At the rev-vdW-DF2 level, the band of the N-H stretch of hydrogen-bonded NH2 bonded to two Si (the lower in wavenumber of 2 such; one mode per cell) at the reacting site before the step N-MoCl4* + NH3 → N-MoCl3(NH2)* + HCl (earlier: MoCl5 binds at N-H and loses Cl as HCl; one surface proton had also moved) on (0001) face of beta-Si3N4 carrying 6.0 NH2 sites and 6.0 NH sites per nm² (1.5 nm² cell) (remark: not checked against measurements) shows an out-of-plane IR intensity per cell of 13 km/mol.

According to DFT-PBEsol, the band of the Si-Sn stretch of SnH3 bonded to Si (mixed with the motion of the slab's own bonds; one mode per cell) at the reacting site after the step SnH4(g) → SnH3* + H* (at the two atoms of one dimer (bare Si and bare Si)) on clean, 2×1-reconstructed (001) face of silicon (2.4 nm² cell) (remark: not checked against measurements; the product may have lower forms; less sure, as it couples to atoms that were held) has an out-of-plane IR intensity per cell of 0.5 km/mol.

According to DFT-PBEsol, the band of the O-H stretch of OH bonded to Hf (the highest in wavenumber of 3 such; one mode per cell) at the reacting site before the step Hf-O-H* + SiCl4 → Hf-O-SiCl3* + HCl (earlier: HfCl4 binds at O-H and loses Cl as HCl, then H2O replaces the grafted group's Cl with OH, releasing HCl (three times)) on Q³ α-cristobalite SiO2(101) surface (4.9 SiOH nm⁻²) (1.6 nm² cell) (remark: not checked against measurements; rough, from few k-points) has an integrated IR absorption intensity per cell, summed over both in-plane polarisations of 78 km/mol.